First-principles data

formula  symmetry  case  experiment  method  remark  result
SnReS3Se  P3m1  Ta substituting for Sn, 1 in 4  -  vdW-DF-cx  doubtful: it includes the strain energy of another functional's geometry  substitution energy E<sub>sub</sub> -2.6 eV
IrO2  -  (001) film, about 10 Å thick, with Sn for the outermost Ir  -  DFT-PBE  -  work function Φ 4.7 eV
IrRhAl4  I4/mmm  Ni substituting for Rh, 1 in 4  -  PBE+rVV10L  doubtful: it includes the strain energy of another functional's geometry  substitution energy E<sub>sub</sub> 0.9 eV
In<sub>5</sub>AlP<sub>6</sub>  No. 115  neutral indium-on-phosphorus antisite defect (In<sub>P</sub>) (site 3 of 3), 24-atom cell  -  DFT-PBEsol  -  average outward displacement of the defect's nearest neighbors 0.194 Å; maximum host-atom displacement 0.249 Å
gamma-GaSe  R3m  sheet, 3 layers  GaSe (phase not stated): ionisation energy = 5.4 eV  r2SCAN+D4  -  ionization potential (IP) 5.6 eV
TiMoTe<sub>4</sub>  No. 12  2D slab, 2 layers  -  rev-vdW-DF2  -  mean distance to the closest neighbouring atom 2.751 Å; geometric thickness (center to center of the outermost atoms) 10.56 Å; avg. interlayer spacing 6.935 Å
fcc Ir  Fm-3m  neutral O interstitial, 27-atom cell, from the pure elements  -  DFT-PBEsol  doubtful  E<sub>form</sub> 3.2 eV
InAlS<sub>3</sub>  No. 161  antimony incorporated on the sulfur sublattice (Sb<sub>S</sub>), 1 in 18  -  DFT (LDA)  doubtful: it includes the strain energy of another functional's geometry  substitution energy E<sub>sub</sub> 3.0 eV